Computed values

Calculations on the dissociation of adsorbed W(OH) into adsorbed W and adsorbed OH on the Si-terminated (112) surface of tetragonal WSi$_{2}$ with rev-vdW-DF2 (remark: this method missed its lab check) yield a reaction barrier measured from the adsorbed reactant of 1.78 eV. With rev-vdW-DF2, we obtain for the reaction Ti(CH3)I3* → TiI3* + CH3* on Al-terminated γ-TiAl(110) (remark: this method missed its lab check) a reaction barrier measured from the adsorbed reactant of 0.52 eV. With optB88-vdW//rev-vdW-DF2, we obtain for the reaction AlH2* → AlH* + H* on Al/Ni-terminated NiAl(110) (remark: the same calculation in rev-vdW-DF2 missed its lab check) a reaction barrier measured from the adsorbed reactant of 0.12 eV. With r2SCAN+rVV10//rev-vdW-DF2, we obtain for cyclo[CCCH$_{2}$CHCHCHCH$_{2}$CH]* → cyclo[CCCH$_{2}$CHCHCCH$_{2}$CH]* + H* on Rh(211) (remark: the same calculation in rev-vdW-DF2 missed its lab check; the slab's lower magnetic state isn't used) a reaction barrier measured from the adsorbed reactant of 0.98 eV. With optB88-vdW//rev-vdW-DF2, we obtain for isomerization of the cyclic adsorbate cyclo[CCCH(O)CHCHCH]* to ring-opened CHCHCHCCCHO* on Mo(110) (remark: the same calculation in rev-vdW-DF2 missed its lab check) a reaction barrier measured from the adsorbed reactant of 0.91 eV. With RPBE//rev-vdW-DF2, we obtain for CCN(ads) → C2(ads) + N(ads) on Al-terminated RuAl(100) (remark: a much lower path may exist) a reaction barrier measured from the adsorbed reactant of 2.62 eV. Calculations on breakdown of CH$_{2}$C(C)CH already adsorbed on ruthenium (10$\bar{1}$1) into CH$_{2}$CCH* and adsorbed C with r2SCAN+rVV10//rev-vdW-DF2 (remark: the same calculation in rev-vdW-DF2 missed its lab check) yield a reaction barrier measured from the adsorbed reactant of 1.20 eV. Calculations on the reaction CHCHCHCHCCHO* → CCHCHCHCCHO* + H* on Ir(211) with rev-vdW-DF2 (remark: this method missed its lab check) yield a reaction barrier measured from the adsorbed reactant of 1.00 eV. Calculations on the reaction Me-amd* → CH3CNCH3* + CH3N* on Al-terminated θ-CuAl2(001) (Me-amd: N,N'-dimethylacetamidinate) with rev-vdW-DF2 (remark: this method missed its lab check) yield a reaction barrier measured from the adsorbed reactant of 0.47 eV. With r2SCAN+rVV10//rev-vdW-DF2, we obtain for the reaction Ta(Cp)* → Ta(cyclo[CCHCHCHCH])* + H* on Si-terminated TaSi2(10-12) (remark: the same calculation in rev-vdW-DF2 missed its lab check) a reaction barrier measured from the adsorbed reactant of 1.84 eV. Calculations on the reaction Al(C2H5)2(MeCp)* → Al(C2H5)2* + (MeCp)* on Al/Sc-terminated Al3Sc(111) with RPBE//rev-vdW-DF2 yield a reaction barrier measured from the adsorbed reactant of 0.11 eV and an energy of the activated complex relative to the reactant in the gas phase of 0.20 eV. Calculations on decomposition of adsorbed CHCOH to adsorbed COH and adsorbed CH on the Ni(111) surface with r2SCAN+rVV10//rev-vdW-DF2 (remark: the same calculation in rev-vdW-DF2 missed its lab check) yield a reaction barrier measured from the adsorbed reactant of 1.05 eV and an energy of the activated complex relative to the reactant in the gas phase of -2.40 eV.